Simulation summary

- clean (-111) face of HfO2 in the monoclinic phase, surface Hf atom (bonded to 6 O, and to I of the adsorbate; 1.4 Å below the adsorbate-free surface's top heavy atom; one of 4 alike) beside intact adsorbed HfI4, 0.76 nm⁻² coverage: PBEsol ΔSCF on r2SCAN+rVV10 geometries (remark: its lab check passed, but had no case like this; less sure for a transition metal in a compound) core-level Hf 4f7/2 binding-energy shift (relative to the substrate's own line) -0.17 eV